| Crystal | Symmetry | System | Method | Remark | Result |
|---|---|---|---|---|---|
| diamond cubic Si | Fd-3m | vacancy of Si next to interstitial H, charge -1, spin 1, about C3v symmetry, nucleus: Si with 3 Si at 2.34 to 2.37 Å, with the most spin, mean of 3 alike | DD-PBE0 on HSE06 geometries | the ground state is unsure | Voronoi atomic spin population ρ 0.333 electrons |
| 4H-silicon carbide | - | C–B complex (C_i–B_C), 4H polytype, charge 0, spin 1/2, on the quasi-cubic site of C, about Cs symmetry, nucleus: Si with 4 C at 1.91 to 1.94 Å, 2.49 Å from the atom with the most spin | DFT-HSE06 | this charge is never the stable one | Voronoi atomic spin population ρ 0.033 electrons; Ns↑ − Ns↓ in the atom's PAW sphere -0.001 electrons; atomic p spin population ρp (PAW sphere) 0.004 electrons; d-orbital spin population in the atom's PAW sphere 0.009 electrons |